Simulation summary

We ran DD-r2SCANH on tetragonal magnesium carbide (MgC$_{2}$) in P4$_{2}$/mnm and found that its calculated bandgap is 4.76 eV. We ran DFT (r2SCAN) on tetragonal lanthanum uranium oxide (LaUO$_{4}$) in I4$_{1}$/amd and found that its mean atomic volume is 13.8 Å³/atom. When tetragonal scandium iron nitride (ScFe$_{3}$N) in P4/mmm is calculated with DFT (r2SCAN), the density ρ is 6.15 g/cm^3, the signed distance to the hull of all other phases (positive above) is 236 meV per atom, the cohesive energy (E$_{coh}$) is 5.20 eV atom⁻¹ and the electronic density of states at the Fermi level N(E$_{F}$) is 0.50 per eV per atom. We ran DFT (r2SCAN) on CaMn(CO3)2 in R-3 and found that its elastic shear modulus is 39 GPa and its elastic modulus (E) is 102 GPa. When triclinic silver titanium fluoride (Ag$_{2}$TiF$_{8}$) in P$\bar{1}$ is calculated with r2SCAN+U, the magnetic moment per atom is 0.00 Bohr magnetons per atom. When kagome FeSn is calculated with DFT-PBE, the maximum on-site magnetic moment is 1.99 Bohr magnetons, the saturation magnetization is 0.00 T, the Fermi-level spin polarization magnitude is 0.0 % and the energy of the lowest non-ferromagnetic order relative to the ferromagnetic state is -8 meV per magnetic atom. Experimentally, it has an ordered moment of 1.55 μB (for Fe, 4.2 K). We ran r2SCAN+rVV10 on orthorhombic CsN$_{4}$Nb$_{3}$O$_{2}$ in Immm and found that its formation energy from the elements is -1.64 eV atom⁻¹. We ran DFT (r2SCAN) on monoclinic sodium iridium palladium boride (Na$_{4}$Ir$_{5}$Pd$_{3}$B$_{8}$) in P2 and found that its mean atomic volume is 14.4 Å³/atom. When orthorhombic potassium manganese oxide (K$_{3}$MnO$_{4}$) in Pmn2$_{1}$ is calculated with DFT-PBE, the mean atomic volume is 20.6 Å³/atom. When S in P3121 (no spin) is calculated with DFT-PBE, the density ρ is 1.53 g/cm^3 and the cohesive energy (E$_{coh}$) is 3.02 eV atom⁻¹. Experimentally, S (Fddd) has a density of 2.1 g/cm³ (293 K). Experimentally, S (S8, Fddd) has a cohesive energy of 2.8896 eV per atom (enthalpy of atomisation at 298 K). We ran DFT (r2SCAN) on hexagonal lanthanum zirconium arsenide (La$_{3}$ZrAs$_{5}$) in P6$_{3}$/mcm and found that its formation energy from the elements is -1.48 eV atom⁻¹. We ran DFT (r2SCAN) on monoclinic ytterbium uranium tantalum germanide (YbUTa$_{3}$Ge$_{4}$) in P2$_{1}$ and found that its formation energy from the elements is -0.53 eV atom⁻¹. When monoclinic protactinium manganese silicide (PaMnSi$_{2}$) in P2$_{1}$/m is calculated with DFT (r2SCAN), the bulk modulus of elasticity is 161 GPa, the elastic shear modulus is 93 GPa and the elastic modulus (E) is 234 GPa. When tetragonal vanadium iron boride (VFe$_{2}$B$_{2}$) in P$\bar{4}$m2 is calculated with DFT (r2SCAN), the calculated bandgap is 0.00 eV. We ran DFT (r2SCAN) on rhombohedral cobalt palladium telluride (CoPd$_{2}$Te$_{2}$) in R$\bar{3}$m and found that its maximum on-site magnetic moment is 2.14 Bohr magnetons, its saturation magnetization is 0.00 T, its Fermi-level spin polarization magnitude is 0.0 % and its energy of the lowest non-ferromagnetic order relative to the ferromagnetic state is -13 meV per magnetic atom. When orthorhombic rubidium lead bromide (RbPbBr$_{3}$) in Pnma is calculated with hybrid DFT (HSE06), the calculated direct band gap is 4.29 eV. We ran DFT-PBE on hexagonal manganese iron phosphide (Mn$_{4}$FeP$_{3}$) in P6$_{3}$22 and found that its mean atomic volume is 11.1 Å³/atom. When rhombohedral La-Pd-In compound LaPd$_{2}$In in R$\bar{3}$m (spin-paired calculation) is calculated with DFT (r2SCAN), the bulk elastic modulus is 80 GPa. When tetragonal rubidium sodium indium telluride (RbNaIn$_{2}$Te$_{4}$) in I422 is calculated with DFT (r2SCAN), the density ρ is 5.05 g/cm^3, the signed distance to the hull of all other phases (positive above) is 18 meV per atom and the cohesive energy (E$_{coh}$) is 2.77 eV atom⁻¹. We ran r2SCAN+U on tetragonal CoO6PbRa2 in I4/mmm, no. 139 and found that its mean atomic volume is 14.8 Å³/atom. We ran DFT (r2SCAN) on orthorhombic lanthanum chromium sulfide (LaCrS$_{3}$) in Pnma and found that its calculated bandgap is 0.69 eV. When trigonal sodium cobalt sulfide (Na$_{2}$Co$_{3}$S$_{6}$) in P$\bar{3}$1m is calculated with DFT-PBE, the formation energy from the elements is -0.60 eV atom⁻¹. When trigonal strontium magnesium iron hydride (SrMg$_{2}$FeH$_{8}$) in P$\bar{3}$m1 (spin-paired calculation) is calculated with DFT (r2SCAN), the density ρ is 2.94 g/cm^3 and the cohesive energy (E$_{coh}$) is 2.82 eV atom⁻¹. When K2CoO3 in Cmme is calculated with r2SCAN+U, the calculated direct band gap is 1.84 eV.